Computed values

| formula | symmetry | functional | bulk modulus B_0 [GPa] |
|---|---|---|---|
| IrGe | Pnma | DFT (PBEsol) | 193 |